Crystal	Symmetry	Method	Root mean square atomic displacement (Zr, ∥ c, 298 K) [Å]	rms thermal displacement of Zr atoms normal to the c axis at 298 K [Å]	Root mean square atomic displacement (Co, ∥ c, 298 K) [Å]	rms thermal displacement of Co atoms normal to the c axis at 298 K [Å]	Root mean square atomic displacement (In, ∥ c, 298 K) [Å]	rms thermal displacement of In atoms normal to the c axis at 298 K [Å]
Zr-Co-In compound Zr2Co2In	P4/mbm	r²SCAN	0.067	0.075	0.090	0.072	0.086	0.073